Simulation summary

* zinc-blende BP, W interstitial: r2SCAN meta-GGA shortest W–B separation, defect charge 0 2.08 Å